Computed values

We ran HISS on near-interface H interstitial in the o-Hf0.5Zr0.5O2(100)/a-SiO2 stack (2.7 Å into the amorphous SiO2 from interface 2, bonded to 1 O at charge +1, bonded to 1 Si + 1 Zr at charge -1) (remark: one site in one model; a metastable level in HSE06; its depth differs with its charge; the same calculation in HSE06 missed its lab check) and found that its transition level above valence band of orthorhombic Hf0.5Zr0.5O2 (0/-1) is 3.03 eV.

We ran TASK on an O vacancy near the o-Hf0.5Zr0.5O2(100)/a-Al2O3 interface (0.0 Å into the amorphous Al2O3 from interface 1, at a site bonded to 2 Al + 1 Hf + 1 Zr) (remark: one site in one model; a lower structure may be missing; the same calculation in HSE06 missed its lab check) and found that its transition level above valence band of orthorhombic Hf0.5Zr0.5O2 (+2/+1) is 3.91 eV.